Computed values

Task: estimate the DFT-r2SCAN result for an H on metal at an O vacancy holding one H (charge -1; with two electrons trapped on metals) in amorphous In-Ga-O with In:Ga = 3:1 (remark: such values missed their lab check, which had only other elements; a learned potential made the glass; most sites may ionize in a larger cell; some sites aren't minima in HSE06; some sites include a lasting rearrangement of the glass; most sites are probably less stable than at charge +1).
Answer: ⟨abs(C_Q)⟩ of ²H over 7 sites bonded to 1 In and 1 Ga 0.072 MHz

Task: estimate the LAK on r2SCAN geometries result for a hydroxyl's H at interstitial H (charge -1; with two electrons trapped on metals) in non-crystalline In–Ga–Zn oxide with [In]:[Ga]:[Zn] = 1:4:1 (remark: such values missed their lab check, which had only other elements; a learned potential made the glass; some sites may ionize in a larger cell; some sites aren't minima in HSE06; most sites include a lasting rearrangement of the glass; most sites are probably less stable than at charge +1).
Answer: mean abs(C_Q) for ²H over the 4 sites whose O is coordinated to 1 In + 2 Ga 0.221 MHz and size of the quadrupole coupling C_Q of ²H (mean over the 4 sites where its O is bonded to 1 In, 1 Ga and 1 Zn) 0.268 MHz

Task: estimate the LAK on r2SCAN geometries result for an H on metal at an O vacancy holding one H (charge +1) in amorphous In-Ga-Zn oxide (In:Ga:Zn = 2:1:2) (remark: such values missed their lab check, which had only other elements; a learned potential made the glass; some sites include a lasting rearrangement of the glass).
Answer: ²H NQCC magnitude abs(C_Q), averaged over the 3 sites where it is bonded to 2 Zn 0.054 MHz

Task: estimate the DFT-r2SCAN result for a hydroxyl's H at interstitial H (charge -1; with two electrons trapped on metals) in amorphous In-Ga oxide (In:Ga = 1:2) (remark: such values missed their lab check, which had only other elements; a learned potential made the glass; some sites may ionize in a larger cell; some sites aren't minima in HSE06; most sites include a lasting rearrangement of the glass; most sites are probably less stable than at charge +1).
Answer: mean abs(C_Q) for ²H over the 4 sites whose O is coordinated to 2 In + 1 Ga 0.229 MHz, mean abs(C_Q) for ²H over the 11 sites whose O is coordinated to 1 In + 1 Ga 0.249 MHz and mean abs(C_Q) for ²H over the 7 sites whose O is coordinated to 1 In + 2 Ga 0.220 MHz

Q: What does DFT-r2SCAN give for an H on metal at an O vacancy holding one H (charge -1; with two electrons trapped on metals) in amorphous In-Ga-Zn oxide (In:Ga:Zn = 1:3:6) (remark: such values missed their lab check, which had only other elements; a learned potential made the glass; some sites may ionize in a larger cell; some sites aren't minima in HSE06; some sites include a lasting rearrangement of the glass; most sites are probably less stable than at charge +1)?
A: The ⟨abs(C_Q)⟩ of ²H over 6 sites bonded to 1 In and 1 Zn is 0.065 MHz and the ²H NQCC magnitude abs(C_Q), averaged over the 11 sites where it is bonded to 2 Zn is 0.062 MHz.

Task: estimate the LAK on r2SCAN geometries result for a hydroxyl's H at interstitial H (charge -1; with two electrons trapped on metals) in non-crystalline In–Ga–Zn oxide with [In]:[Ga]:[Zn] = 1:2:1 (remark: such values missed their lab check, which had only other elements; a learned potential made the glass; some sites may ionize in a larger cell; most sites include a lasting rearrangement of the glass; most sites are probably less stable than at charge +1).
Answer: mean magnitude of the ²H quadrupolar coupling constant C_Q over 33 sites 0.251 MHz, minimum magnitude of the ²H quadrupolar coupling constant C_Q over 33 sites 0.146 MHz, maximum magnitude of the ²H quadrupolar coupling constant C_Q over 33 sites 0.303 MHz, ²H C_Q magnitude std. dev. (1σ, 33 sites) 0.047 MHz, site-averaged ²H quadrupolar coupling magnitude abs(C_Q) over 4 sites with the host O bonded to 2 Ga 0.277 MHz and mean abs(C_Q) for ²H over the 5 sites whose O is coordinated to 1 Ga + 1 Zn 0.264 MHz

Task: estimate the HSE06 on r2SCAN geometries result for an H on metal at an O vacancy holding one H (charge -1; with two electrons trapped on metals) in amorphous In-Zn oxide (In:Zn = 1:1) (remark: such values missed their lab check, which had only other elements; a learned potential made the glass; most sites may ionize in a larger cell; some sites aren't minima in HSE06; most sites are probably less stable than at charge +1).
Answer: mean magnitude of the ²H quadrupolar coupling constant C_Q over 18 sites 0.058 MHz, minimum magnitude of the ²H quadrupolar coupling constant C_Q over 18 sites 0.034 MHz, maximum magnitude of the ²H quadrupolar coupling constant C_Q over 18 sites 0.075 MHz, ²H C_Q magnitude std. dev. (1σ, 18 sites) 0.013 MHz, ²H NQCC magnitude abs(C_Q), averaged over the 3 sites where it is bonded to 2 In 0.065 MHz and ⟨abs(C_Q)⟩ of ²H over 4 sites bonded to 1 In and 1 Zn 0.059 MHz

Task: estimate the HSE06 on r2SCAN geometries result for a hydroxyl's H at interstitial H (charge +1) in amorphous Ga-Zn oxide (Ga:Zn = 1:2) (remark: such values missed their lab check, which had only other elements; a learned potential made the glass; most sites include a lasting rearrangement of the glass).
Answer: site-averaged ²H quadrupolar coupling magnitude abs(C_Q) over 3 sites with the host O bonded to 2 Zn 0.260 MHz and site-averaged ²H quadrupolar coupling magnitude abs(C_Q) over 9 sites with the host O bonded to 3 Zn 0.260 MHz

Task: estimate the DFT-r2SCAN result for an H on metal at an O vacancy holding one H (charge -1; with two electrons trapped on metals) in a-InGaZnO4 at a low density of 4.75 g/cm³ (remark: such values missed their lab check, which had only other elements; a learned potential made the glass; most sites may ionize in a larger cell; some sites aren't minima in HSE06; some sites include a lasting rearrangement of the glass; most sites are probably less stable than at charge +1).
Answer: mean magnitude of the ²H quadrupolar coupling constant C_Q over 26 sites 0.070 MHz, minimum magnitude of the ²H quadrupolar coupling constant C_Q over 26 sites 0.045 MHz, maximum magnitude of the ²H quadrupolar coupling constant C_Q over 26 sites 0.098 MHz, ²H C_Q magnitude std. dev. (1σ, 26 sites) 0.013 MHz and ²H NQCC magnitude abs(C_Q), averaged over the 6 sites where it is bonded to 1 Ga 0.073 MHz

Q: What does LAK on r2SCAN geometries give for an H on metal at an O vacancy holding two H (charge 0) in non-crystalline In–Ga–Zn oxide with [In]:[Ga]:[Zn] = 10:1:1 (remark: such values missed their lab check, which had only other elements; a learned potential made the glass; some sites include a lasting rearrangement of the glass)?
A: The mean magnitude of the ²H quadrupolar coupling constant C_Q over 14 sites is 0.059 MHz, the minimum magnitude of the ²H quadrupolar coupling constant C_Q over 14 sites is 0.029 MHz, the maximum magnitude of the ²H quadrupolar coupling constant C_Q over 14 sites is 0.088 MHz and the ²H C_Q magnitude std. dev. (1σ, 14 sites) is 0.017 MHz.

Task: estimate the LAK on r2SCAN geometries result for an H on metal at an O vacancy holding one H (charge -1; with two electrons trapped on metals) in amorphous In-Zn oxide (In:Zn = 1:2) (remark: such values missed their lab check, which had only other elements; a learned potential made the glass; most sites may ionize in a larger cell; some sites include a lasting rearrangement of the glass; most sites are probably less stable than at charge +1).
Answer: mean magnitude of the ²H quadrupolar coupling constant C_Q over 24 sites 0.053 MHz, minimum magnitude of the ²H quadrupolar coupling constant C_Q over 24 sites 0.031 MHz, maximum magnitude of the ²H quadrupolar coupling constant C_Q over 24 sites 0.086 MHz, ²H C_Q magnitude std. dev. (1σ, 24 sites) 0.013 MHz, ⟨abs(C_Q)⟩ of ²H over 3 sites bonded to 2 In and 1 Zn 0.042 MHz and ⟨abs(C_Q)⟩ of ²H over 7 sites bonded to 1 In and 1 Zn 0.050 MHz

Task: estimate the DFT-r2SCAN result for an H on metal at an O vacancy holding two H (charge 0) in amorphous In-Ga-O with In:Ga = 1:1 (remark: such values missed their lab check, which had only other elements; a learned potential made the glass; some sites include a lasting rearrangement of the glass).
Answer: mean magnitude of the ²H quadrupolar coupling constant C_Q over 16 sites 0.063 MHz, minimum magnitude of the ²H quadrupolar coupling constant C_Q over 16 sites 0.028 MHz, maximum magnitude of the ²H quadrupolar coupling constant C_Q over 16 sites 0.098 MHz, ²H C_Q magnitude std. dev. (1σ, 16 sites) 0.019 MHz, ²H NQCC magnitude abs(C_Q), averaged over the 4 sites where it is bonded to 2 In 0.043 MHz and ⟨abs(C_Q)⟩ of ²H over 5 sites bonded to 1 In and 1 Ga 0.068 MHz